Computed values

Ca2OsH6 [Fm-3m] / r²SCAN / bulk modulus B0: 63 GPa
Ca5Al2 [Ibam], (101) surface / r²SCAN / workfunction: 2.91 eV